First-principles data

At the GGA-PBEsol level, a (001) slab of CrB-type strontium monogermanide (film 14.5 angstroms in thickness) (remark: doubtful) shows an electron work function of 2.94 eV.
According to r²SCAN, a (010) slab of Ta11W (space group #65) (film 6.9 angstroms in thickness) has an electron work function of 4.83 eV.
At the r²SCAN+rVV10 level, a (001) slab of RhPt2 (space group #141) (film 17.4 angstroms in thickness) shows an electron work function of 5.54 eV.
At the HSE level, a (001) film of Au2Al (about 11 Å thick) (remark: doubtful) shows an electron work function of 4.55 eV.
According to r²SCAN, a (101) slab of La2Ta2O5Se2 (space group #139) (film 12.0 angstroms in thickness) has an electron work function of 2.19 eV.
At the MS-B86bl level, a (100) slab of LaAg4Al2 (thickness ≈ 10 Å, indices referred to the ordered cell, Au substituted for the outermost Ag) shows an electron work function of 4.07 eV.
At the DFT-LDA level, a (100) slab of HfPt2Cu (space group #59) (film 9.1 angstroms in thickness) shows an electron work function of 4.94 eV.
At the WC level, a (010) slab of PdIn2 (space group #70) (film 9.8 angstroms in thickness) shows an electron work function of 3.97 eV.